Computed values

Formula & Space group & System & Functional & Remark & Result & experiment \\
\hline
tetragonal lead monoxide & - & sheet, 2L & LDA & - & calculated VBM–CBM gap 1.89 eV & bulk PbO (litharge (α, tetragonal), P4/nmm): band gap 1.9 eV \\
SnSi$_2$CGe$_2$ & P1, no. 1 & - & PBEsol & - & DOS within ~0.4 eV of E$_F$ 0.189 states/eV per atom & - \\
Cs$_2$SnBr$_3$I$_3$ & Fmm2, no. 42 & point defect S$_{I}$ (site 2 of 2), S doping level: 16.7% & PBE & - & calculated maximum bandgap in the neighbourhood of the Fermi energy 1.975 eV; calculated gap between the highest occupied and lowest unoccupied levels 0.444 eV & undoped Cs2SnBr3I3 (cubic, Fm-3m): band gap 1.43 eV \\
magnesium tin nitride (MgSnN$_2$) & R3m, no. 160 & (11$\bar{2}$0) face, 6.8 Å thick & r2SCAN+rVV10 & doubtful: it includes the strain energy of another functional's geometry & surface energy per unit area 1.67 J m-2 & - \\
ZrN & P63/mmc & - & rSCAN & - & DOS within ~0.4 eV of E$_F$ 0.259 states/eV per atom & - \\
LiAgF2 & P63/mmc & (11-20) surface, 7.3 Å film & HSE06@PBE & - & calculated minimum direct band gap 3.583 eV & - \\
zinc(II) selenide (ZnSe) & P4/nmm, no. 129 & - & r2SCAN+D4 & - & shear modulus (VRH average) 17.37 GPa; E$_{VRH}$ 42.21 GPa; elastic stiffness constant C$_{11}$ 85.49 GPa; elastic stiffness constant C$_{12}$ 14.31 GPa; elastic stiffness constant C$_{13}$ 14.99 GPa; elastic stiffness constant C$_{33}$ 18.85 GPa & ZnSe (F-43m): shear modulus 29.1 GPa, Young's modulus 67 GPa (polycrystal, standard CVD) \\
Ni2PAs & P-6m2 & (11-20) surface, 8.7 Å film & r2SCAN & - & work function Φ 5.14 eV & - \\
Al$_3$AsSb$_2$ & Cm, no. 8 & neutral point defect Al$_{As}$, 30-atom host supercell, chemical potentials taken from the elemental phases & PBEsol & doubtful & formation enthalpy 2.98 eV & - \\
SnGeSi$_{14}$ & P$\bar{4}$2m, no. 111 & point defect Ga$_{Si}$ (site 5 of 5), 1 out of 28 & PBE & doubtful & net spin magnetisation per cell 0.250 μB; maximum atom-resolved spin moment 0.025 μB & - \\
In$_4$S$_5$Se & C2, no. 5 & - & PBE & doubtful & shear modulus (VRH average) 20.41 GPa; E$_{VRH}$ 55.34 GPa; ν$_{VRH}$ 0.356; isotropic aggregate V$_P$ 4.300 km/s; isotropic aggregate V$_S$ 2.035 km/s; Debye temperature from elastic constants 237.9 K & - \\
zinc-blende gallium(III) antimonide & - & - & PET-MAD-S 1.6 (machine-learned potential) & - & ΔE$_f$ -0.24 eV atom⁻¹ & formation enthalpy -41.8 kJ/mol (298 K) \\
LuNiP & F$\bar{4}$3m, no. 216 & (110) face, 8.2 Å thick & HSE06 & doubtful: the step to a band edge, which was taken from another method's bands, may not hold here & electron affinity 2.84 eV & - \\
Zr$_3$Ru$_3$VSi$_2$ & P$\bar{6}$2m, no. 189 & (10$\bar{1}$0) face, 17.2 Å thick & PBE & - & DOS within ~0.2 eV of E$_F$ 0.791 states/eV per atom & - \\
sulphur (S) & P3$_2$21, no. 154 & point defect Sb$_{S}$, 1 out of 27 & MACE-MPA-0+D3(BJ) (machine-learned potential) & - & substitution energy E$_{sub}$ -0.07 eV & - \\
MgZnO$_2$ & P3m1, no. 156 & (11$\bar{2}$0) face, 8.2 Å thick & PBEsol & - & ionization potential (IP) 5.76 eV & - \\